Computed values

| Crystal | Space group | Case | Method | Remark | Result |
|---|---|---|---|---|---|
| gas-phase oxidative addition RhCp + H2O → RhHCp(OH) | - | - | r2SCAN-D4//ωB97X-D3(BJ) | the same calculation in ωB97M-V missed its lab check on transition metals' reaction enthalpies | H(products) − H(reactants) at 298 K -153.4 kJ mol⁻¹ |
| amorphous 10:1:1 indium-gallium-zinc oxide | - | O atom (bonded to 3 In and 1 Zn; 2.70 Å from the defect) at interstitial H (charge -1; as a hydroxyl; nearest metals In at 2.6 Å, Zn at 2.6 Å, In at 2.7 Å, In at 2.8 Å and Zn at 2.9 Å) | r2SCAN meta-GGA | such values missed their lab check; a learned potential made the glass; it may ionize in a larger cell; metals trap two of the electrons, and in HSE06 such forms are almost never as stable as charge +1 | oxygen-17 quadrupolar coupling C_Q -2.09 MHz; EFG asymmetry parameter η 0.13 |
| amorphous In-Ga-Zn oxide (In:Ga:Zn = 1:1:2) | - | Zn atom (bonded to 4 O at 1.90 to 2.09 Å), defect-free, quenched sample 3 | LAK on r2SCAN geometries | such values missed their lab check; a learned potential made the glass | electric quadrupole interaction constant C_Q(⁶⁷Zn) 28.2 MHz |
| polar orthorhombic (Pca21) HfO2 with Mg on 3.12% of the cation sites and compensating vacancies on 1.56% of the O sites | - | (001) film at -3% biaxial strain, one quasi-random Hf31MgO63 cell | r2SCAN+rVV10 | not checked against measurements | mean strain-clamped static permittivity, electronic plus ionic 19.1; out-of-plane static relative permittivity of the film, strain-clamped 21.2; tr(ε_∞)/3 4.69; static dielectric constant along the long a axis at fixed strain 16.8; low-frequency dielectric constant along [010], clamped cell 19.4; polar-axis (c) static dielectric constant, strain-clamped 21.2 |
| [BF3(H2O)] + F⁻ = [BF4]⁻ + H2O in water | - | - | PBE0-D3(BJ)/SMD//B3LYP-D4 with 12 explicit outer waters | the same calculation in ωB97M-V/SMD missed its lab check; the method's mean absolute error on like measurements is 2.2 log units | log10 of the complex formation constant at 25 °C 3.1 |
| amorphous 2:2:1 indium-gallium-zinc oxide | - | O atom (bonded to 3 Ga; 3.47 Å from the defect) at interstitial H (charge -1; as a hydroxyl; nearest metals Ga at 2.7 Å, In at 2.7 Å, In at 2.8 Å, In at 2.9 Å and In at 3.1 Å) | HSE06 on r2SCAN geometries | such values missed their lab check; a learned potential made the glass; metals trap two of the electrons, and in HSE06 such forms are almost never as stable as charge +1 | oxygen-17 quadrupolar coupling C_Q 3.78 MHz |
| MoOF4/SiH(CH3)3 thermal ALD process for Mo on Mo(110) | - | doses: 10 Pa for 2 s then 100 Pa for 10 s, with 5 s purges | a mean-field microkinetic model on rev-vdW-DF2 (worse than guessing on published processes) | this model missed its lab check; saturation is unsure, as dense layers rebuild the surface; no growth of Mo, with solid C favoured; that may be false, as this functional puts deposition too far uphill | net GPC (Mo, 100 °C) 0.00 atoms/nm²; net GPC (Mo, 200 °C) 0.00 atoms/nm²; net GPC (Mo, 300 °C) 0.00 atoms/nm²; net GPC (Mo, 400 °C) 0.00 atoms/nm² |
| diamond cubic Si | Fd-3m, #227 | nitrogen–carbon defect pair (N_{i}–C_{Si}), charge 0, C1 symmetry, atom: the defect's N, with 3 Si as neighbours | r2SCAN meta-GGA | - | largest eigenvalue of the on-site force-constant matrix (all other atoms held fixed) 29.7 eV/Å²; second-largest eigenvalue of the single-atom Hessian (all other atoms frozen) 23.5 eV/Å²; on-site force constant along the softest direction (all other atoms fixed) 4.42 eV/Å² |
| amorphous In-Ga-Zn oxide (In:Ga:Zn = 1:3:6) | - | O atom (neighbours Ga at 1.86 Å (which has 4 O), Zn at 2.03 Å (4 O), Zn at 2.06 Å (4 O), Zn at 2.12 Å (4 O); 2.32 Å from the defect) at interstitial H (charge 0; as H on metal; nearest metals Zn at 1.8 Å, Zn at 1.8 Å, Zn at 2.1 Å, Zn at 2.4 Å and Ga at 3.0 Å) | HSE06 on r2SCAN geometries | a learned potential made the glass; the structure isn't a minimum in HSE06; this form is never the stable one in HSE06 | A_iso(¹⁷O) -35.3 MHz; ¹⁷O hyperfine principal value (smallest in magnitude) -16.2 MHz; intermediate-magnitude ¹⁷O A-tensor principal component -16.5 MHz; ¹⁷O HFC tensor principal value of greatest magnitude -73.3 MHz |
| O⁻ production by DEA to gas-phase MnO2 with MnO as the neutral fragment | - | - | ωB97M-V//ωB97X-D3(BJ) | not checked against measurements; unsure, as CCSD(T) disagrees | thermochemical threshold at 0 K 2.40 eV |
| monoclinic ZrO2 | P21/c | Cl on O's site next to interstitial H, charge +2, on the O site with 3 Zr at 2.05 to 2.16 Å, atom: Cl with 5 Zr at 2.44 to 3.29 Å and 9 O at 2.64 to 3.08 Å, part of the defect | PBEsol ΔSCF on r2SCAN geometries | such values missed their lab check, which had only other elements | Cl 2p BE shift referenced to the chlorine-on-oxygen defect with charge +1 0.25 eV |
| gaseous Zr(OH) | - | name: hydroxozirconium | ωB97M-V without VV10//ωB97X-D3(BJ) | not checked against measurements | mean static electronic polarisability 17.5 Å3 |
| gas-phase dissociative electron attachment e⁻ + MoOCl(NEtMe) → MoO(NEtMe) + Cl⁻ | - | - | ωB97M-V//ωB97X-D3(BJ) | not checked against measurements; a ground state's spin is unsure | thermochemical threshold at 0 K 0.88 eV |
| rocksalt-structured MgO/BeO superlattice with (111) interfaces | - | C2/m symmetry, 5/1 cation layers per period, zero-stress geometry, a ≤ b ≤ c in pseudocubic notation, single-domain state at constant strain and 0 K | GGA-PBEsol | not checked against measurements; r2SCAN+rVV10 misses the rise in permittivity seen in real (Be,Mg)O films | lowest principal value of the static dielectric constant κ 8.78; middle eigenvalue of the static dielectric tensor 10.3; maximum static dielectric eigenvalue ε_max 11.4 |
| gas-phase reaction GaH2(iPr) → GaH3 + propene | - | - | transition-state theory on r2SCAN-D4//PBE0-D3(BJ) | not checked against measurements | common logarithm of the unimolecular rate coefficient in the high-pressure limit (s⁻¹), 200 °C -0.1; common logarithm of the unimolecular rate coefficient in the high-pressure limit (s⁻¹), 300 °C 2.2; common logarithm of the unimolecular rate coefficient in the high-pressure limit (s⁻¹), 400 °C 3.8 |
| amorphous InGaZnO4 of low density (5.24 g/cm³) | - | Zn atom (bonded to 4 O; 3.46 Å from the defect) at an O vacancy (charge +2; the missing O was bonded to 1 In and 2 Ga; nearest metals Ga at 1.9 Å, Ga at 2.0 Å, In at 2.6 Å, In at 3.0 Å and Zn at 3.5 Å) | HSE06 on r2SCAN geometries | such values missed their lab check; a learned potential made the glass | electric quadrupole interaction constant C_Q(⁶⁷Zn) -44.4 MHz |
| Ru (0001), bare | - | reaction TiBr4 → TiBr3* + Br*, 1.01 nm² surface unit cell | optB88-vdW//r2SCAN+rVV10 | r2SCAN+rVV10 missed its lab check on barriers; a higher saddle may lie on the way; other bonds change too; the adsorbed molecule has a nearly broken bond | surface reaction barrier starting from the adsorbed state 0.05 eV |
| hydrogen transfer from adsorbed Ta(NH)Cl2 to the N-terminated ε-TaN(10-11) surface to form adsorbed TaNCl2 | - | - | RPBE//rev-vdW-DF2 | this method puts whole depositions too far uphill | Δ_rE for separately adsorbed species -0.67 eV |
| a-Al2O3 (7.2 F/nm²) | - | surface Al atom (bonded to 4 O and F, and to O of the adsorbate; 1.7 Å below the adsorbate-free surface's top heavy atom) beside intact adsorbed acetic acid, at a coverage of 0.90/nm² | HSE06 ΔSCF on r2SCAN+rVV10 geometries | its lab check passed, but had no case like this; one small patch, and a learned potential made the glass; the surface is metastable, as it has a lower form; its calibration, in a metal, may not carry over | binding energy E_b of the aluminum 2p3/2 level with respect to the vacuum level of the surface without adsorbates (calibrated to one measured line) 81.89 eV |
| B4 AlN with 4.17% As occupancy of the anion site | - | no external stress, supercell composition Al48N46As2, one polar domain | r2SCAN+rVV10 | not checked against measurements | e33 piezoelectric coefficient 1.42 C/m2; e31 piezoelectric coefficient -0.51 C/m2; e15 piezoelectric coefficient -0.29 C/m2; thin-film piezoelectric stress constant e31,f (clamped) -0.89 C/m2 |
| the gas-phase dissociative electron attachment e⁻ + LaBr2(NH2) → LaBr2⁻ + NH2 | - | - | CCSD(T)//ωB97X-D3(BJ) | not checked against measurements | thermochemical threshold at 0 K 2.70 eV |
| clean Cr2O3(01-12) | - | reaction Cr* + 3 Hacac(g) → Cr vacancy holding 3 H + Cr(acac)3(g) at a top Cr atom (originally bonded to 5 O), surface unit cell of 1.32 nm² | r2SCAN+rVV10 | this method missed its lab check on which materials etch | ΔE_rxn per atom removed (overall reaction) -2.28 eV |
| the reaction Zr(CH2)(CH3)* → Zr(CH3)* + CH2* on Si-terminated ZrSi2(021) (axes c < a < b) | - | - | rev-vdW-DF2 | the barrier may be too low, as DFT didn't follow the whole path | r(Zr···C) of the scissile bond in the transition structure 3.19 Å; imaginary frequency of the transition state (magnitude, rigid slab) 38 cm⁻¹; Bader charge on the adsorbate in the transition state (net) -0.10 e; zero-point energy correction to the forward activation energy 0.03 eV |
| clean GaN(10-10) | - | O atom (in CH3O; bonded to C, and to Ga of the surface) of reacted MeOH (split into CH3O (on Ga) and H (on N)), at a coverage of 1.01/nm² | HSE06 ΔSCF on r2SCAN+rVV10 geometries | its lab check passed, but had no case like this; other products may be lower | binding energy E_b of the oxygen 1s level with respect to the vacuum level of the surface without adsorbates (calibrated to one measured line) 535.29 eV |
| amorphous 5:1:3 indium-gallium-zinc oxide | - | O atom (neighbours In at 2.04 Å (which has 5 O), In at 2.04 Å (5 O), In at 2.13 Å (6 O); 2.35 Å from the defect) at an O vacancy (charge +2; the missing O was bonded to 3 In and 1 Zn; nearest metals In at 2.3 Å, In at 2.7 Å, Zn at 2.7 Å, In at 2.8 Å and In at 3.4 Å) | r2SCAN ΔSCF | not checked against measurements; a learned potential made the glass; includes a lasting rearrangement of the glass; without the cell's charged background, about 0.2 eV higher per unit of positive charge | core-electron binding energy shift ΔCEBE of O 1s from the O mean in the defect-free film -0.48 eV |
| interstitial H near the interface of amorphous Al2O3 on amorphous InGaZn4O7 | - | 2.2 Å into the amorphous InGaZn4O7 from interface 1, bonded to 1 O at charge +1, bonded to 2 Ga at charge -1, Fermi level at the VBM of amorphous InGaZn4O7, against H2 molecules | HISS | one site in one model; not checked against measurements | ΔH_f (q = +1) -3.46 eV; ΔH_f (q = 0) 2.78 eV; ΔH_f (q = -1) 4.83 eV |
| borophosphosilicate glass (Si28B6P4O75, B:P:Si = 3:2:14) | - | reaction Si-O + NH3 → Si-NH2 + H-O of one molecule with one Si-O bond, search over bonds of this kind, lowest result | r2SCAN on r2SCAN+rVV10 geometries | the same calculation in r2SCAN+rVV10 missed its lab check on reaction energies; the glass is a bond-switching model | ΔE_r with respect to the isolated gas molecule and the empty glass host (exothermic if < 0) -0.04 eV |
| gaseous SiCl3(SH) | - | name: trichloro(sulfanyl)silane | binary-encounter-Bethe (BEB) theory on Hartree-Fock orbitals with an ωB97M-V threshold | not checked against measurements | Maxwellian electron-impact ionization rate coefficient at T_e = 2 eV 2.3e-16 m³/s; Maxwellian electron-impact ionization rate coefficient at T_e = 3 eV 2.3e-15 m³/s; Maxwellian electron-impact ionization rate coefficient at T_e = 5 eV 1.8e-14 m³/s; Maxwellian electron-impact ionization rate coefficient at T_e = 10 eV 1e-13 m³/s |
| a-SiO2 (4.1 OH/nm²) | - | reaction BuCCH → C6H9* + H* (by C-H scission, opening one of the surface's Si-O bonds; BuCCH = 1-hexyne), 1.45 nm² surface unit cell | optB88-vdW//r2SCAN+rVV10 | not checked against measurements; one patch of a glass that a learned potential made; the slab has a lower form | ΔE_rxn (separated reactants → adsorbed products, surface annealed) -0.35 eV |
| gas-phase reaction Ru(C2H5)Cp(CO) + SiH3OH → RuH(OSiH3)(C2H5)Cp(CO) | - | second reactant: a molecular model of a lone silanol, in its smallest model; surface modeled: silica | ωB97X-D3(BJ) | - | q(Ru) (Hirshfeld, reactant 1) 0.29 e; d(H–O) of the reacting bond in the second reactant 0.96 Å; Mayer bond index for the H-O bond that reacts in the second reactant 0.94 |
| vacuum-separated HfO2 (101) slab containing 8 cation planes and constructed from the non-centrosymmetric orthorhombic structure (space group Pca2_1) | - | polar along c, each face carrying 5 H2O per 36 Å² surface cell | one-shot HSE06 on r2SCAN+rVV10 orbitals and geometries | not checked against measurements; it may have no barrier to the lower form; some molecules are loosely bound and turn easily; sensitive to the arrangement of H; only metastable | ionisation energy change ΔIE from the bare film (bulk band-edge reference, two-face average) 0.62 eV |
| Si0.5Ge0.5(100) surface with OH on the Si atom and H on the Ge atom of every dimer, on alternating sides of the dimer row | - | etch step (*Ge)2(*GeH)Si(OH) + HF(g) → (*Ge)2(*GeH)SiF + H2O(g) (HF replacing OH), Si center, neighbors before reaction O (1.66 Å), Ge (2.39 Å), Ge (2.39 Å) and Ge (2.46 Å), scission of the 1.66 Å bond, 1.22 nm² cell | r2SCAN+rVV10 | one random arrangement of the alloy | zero-point contribution to the activation barrier measured from the adsorbed reactant -0.02 eV; ZPE correction to the transition-state energy relative to the separated reactants 0.07 eV; change in zero-point energy upon adsorption, before reaction 0.08 eV; zero-point contribution to ΔE_rxn from separated reactants to separated products 0.03 eV |